Hf2ZrCN2 (C2) / SevenNet-0 (machine-learned potential) (remark: without LO-TO splitting) / highest phonon wavenumber at q = 0 (without LO–TO splitting): 612 cm⁻¹